Calculated properties

We ran HISS on Pt2Pd3Si4 [P3m1] (at 10 GPa) and found that its density of states within about 0.2 eV of the Fermi level is 0.224 states/eV per atom.
When TaNi3 [Pmmn] is calculated with LAK, the density of states within about 0.2 eV of the Fermi level is 0.583 states/eV per atom.
We ran HSE on barium digermanide [P-3m1] (in the BaSi<sub>2</sub> lattice) and found that its density of states within about 0.2 eV of the Fermi level is 0.094 states/eV per atom.
We ran GGA-PBEsol on Ge<sub>4</sub>La<sub>2</sub>Mn<sub>3</sub>Zn [P-4m2] and found that its density of states within about 0.2 eV of the Fermi level is 0.653 states/eV per atom, its spin polarisation near the Fermi level is -38.59 % and its largest spin moment on one atom is 3.169 μB.
We ran GGA-PBEsol on RhY<sub>3</sub>Zn<sub>2</sub> [P4/mmm] (remark: doubtful) and found that its density of states within about 0.2 eV of the Fermi level is 0.777 states/eV per atom.
When CV<sub>2</sub>W [Cmcm] (+2% uniaxial strain parallel to [100]) is calculated with OFR2, the density of states within about 0.2 eV of the Fermi level is 0.476 states/eV per atom.
We ran GGA-PBEsol on CuNiSrZn [R3m] and found that its density of states within about 0.2 eV of the Fermi level is 0.481 states/eV per atom and its mean Fermi velocity is 5.024 10⁵ m/s.
We ran TASK on Sb<sub>3</sub>Se<sub>4</sub> [R-3m] (uniaxial strain ∥ [11-20]: -3.6%, transverse dimensions constant) and found that its density of states within about 0.2 eV of the Fermi level is 0.359 states/eV per atom.
When Cr3Si-type GeV<sub>3</sub> (applied [001]–[110] shear of +3.38%) is calculated with HSE, the density of states within about 0.2 eV of the Fermi level is 0.895 states/eV per atom, the energy relative to the unstrained cell is 0.903 meV/atom and the shear stress is 1.581 GPa.
When Sc4CoGa3 [Pmm2] is calculated with GGA-PBEsol, the density of states within about 0.2 eV of the Fermi level is 0.779 states/eV per atom.
We ran BEEF-vdW on Ta2PdSi2 [P4/mbm] (on the lattice of Hf2PdSi2) and found that its density of states within about 0.2 eV of the Fermi level is 0.650 states/eV per atom.
We ran SCAN+rVV10 on Ag<sub>2</sub>AsPd<sub>5</sub> [I4/mmm] and found that its density of states within about 0.2 eV of the Fermi level is 0.484 states/eV per atom.
When Fe<sub>2</sub>Y [Fd-3m] is calculated with r²SCAN, the density of states within about 0.2 eV of the Fermi level is 1.052 states/eV per atom, the spin polarisation near the Fermi level is -70.76 % and the largest spin moment on one atom is 2.505 μB. Experiment gives Fe2Y (Fd-3m) an ordered moment of 1.77 μB (cubic, for Fe, from net magnetization and neutron Y moment).
We ran PBEsol+SOC on CrRu<sub>3</sub> [Pmmn] and found that its density of states within about 0.2 eV of the Fermi level is 0.994 states/eV per atom.
When Ba2HfNbO6 [Fm-3m] is calculated with GGA-PBEsol, the density of states within about 0.2 eV of the Fermi level is 0.217 states/eV per atom.
When Al<sub>4</sub>Co<sub>3</sub>Ni [Im-3m] (in the Co<sub>3</sub>PtAl<sub>4</sub> lattice) is calculated with GGA-PBEsol, the density of states within about 0.2 eV of the Fermi level is 0.562 states/eV per atom, the spin polarisation near the Fermi level is 27.20 % and the largest spin moment on one atom is 0.308 μB.
When γ-TiAl [P4/mmm] is calculated with GGA-PBEsol, the density of states within about 0.2 eV of the Fermi level is 0.914 states/eV per atom and the mean Fermi velocity is 3.665 10⁵ m/s.
When SnV<sub>4</sub>W<sub>4</sub> [Imm2] is calculated with SCAN+rVV10, the density of states within about 0.2 eV of the Fermi level is 0.915 states/eV per atom.
We ran r²SCAN on cubic O<sub>3</sub>SrV and found that its density of states within about 0.2 eV of the Fermi level is 0.330 states/eV per atom.
When CGa<sub>2</sub>V<sub>6</sub> [P4/mmm] is calculated with GGA-PBEsol, the density of states within about 0.2 eV of the Fermi level is 0.714 states/eV per atom, the shear modulus (Hill average) is 86.31 GPa, the Young's modulus (Hill average) is 226.4 GPa, the elastic constant C11 is 323.5 GPa, the elastic constant C12 is 138.9 GPa and the elastic constant C13 is 145.7 GPa.
We ran mBEEF on BCo<sub>6</sub>GeSi [P-6] (spin-paired calculation) and found that its density of states within about 0.2 eV of the Fermi level is 1.447 states/eV per atom.
When PdPt<sub>4</sub> [C2/m] is calculated with GGA-PBEsol, the density of states within about 0.2 eV of the Fermi level is 1.797 states/eV per atom.
We ran vdW-DF3-opt2 on AgAl4 [R-3m] (-3.6% uniaxial strain along [1-100]) and found that its density of states within about 0.2 eV of the Fermi level is 0.308 states/eV per atom.
We ran r²SCAN on Rb2NbBr4I2 [I4/mmm] and found that its density of states within about 0.2 eV of the Fermi level is 1.048 states/eV per atom.